First-principles data

| Formula | Space group | Functional | Heat of formation [eV atom⁻¹] |
|---|---|---|---|
| CaYO4N | #35 | HSE06 | -2.19 |
| CuTlP2S6 | #146 | r2SCAN+rVV10 | -0.30 |